SrAg2GeS4 (space group I-42m) was studied in r2SCAN with independent particles and r2SCAN's gap, at long wavelengths, where its long-wave birefringence by independent particles equals 0.236 and its long-wave refractive index by independent particles equals 2.55.